We ran LAK on r2SCAN geometries on an In atom (bonded to 6 O; 3.47 Å from the defect) at interstitial H (charge -1; as a hydroxyl; nearest metals In at 2.6 Å, Ga at 2.6 Å, In at 2.8 Å, In at 2.8 Å and In at 3.1 Å) in amorphous oxide of In and Ga in the atomic ratio 3:1 (remark: such values missed their lab check, which had only other elements; a learned potential made the glass; it may ionize in a larger cell; metals trap two of the electrons, and in HSE06 such forms are almost never as stable as charge +1; includes a lasting rearrangement of the glass) and found that its quadrupole coupling constant C_Q of ¹¹⁵In is 215 MHz.